Calculated properties

Compound & Symmetry & Case & Method & Remark & Result \\
\hline
a-InGaZnO$_{4}$ (cooling rate 270 K/ps) & - & O atom (bonded to 2 Ga and 1 Zn; to 1 In, 1 Ga and 1 Zn without the defect; 3.95 Å from the defect) at an O vacancy holding one H (charge -1; as H on metal; the missing O was bonded to 1 In, 1 Ga and 2 Zn; nearest metals Zn at 1.8 Å, In at 2.0 Å, Ga at 2.2 Å, Zn at 2.3 Å and In at 3.4 Å) & r2SCAN meta-GGA & not checked against measurements; a learned potential made the glass; it may ionize in a larger cell; metals trap two of the electrons, and in HSE06 such forms are almost never as stable as charge +1; includes a lasting rearrangement of the glass; without the cell's charged background, about 0.2 eV higher per unit of positive charge; with the core hole its sign may differ & initial-state contribution to the O 1s binding energy shift from the average over O atoms in the defect-free film -0.12 eV; O 1s BE shift (initial state only, same atom, defective minus pristine) 0.32 eV \\
quartz (SiO$_{2}$) & P3$_{2}$21, #154 & v$_{O}$ defect, total spin moment of 1 μB in the +1 charge state and 0 μB in the 0 charge state, with a metastable structure in the 0 charge state & DD-r2SCAN & one charge is never the lowest (negative U); such barriers missed their lab check, and real ones can be far lower & classical barrier for electron capture at charge state +1 (configuration-coordinate diagram) 0.85 eV; Marcus-theory energy barrier to electron capture, initial charge +1 0.67 eV \\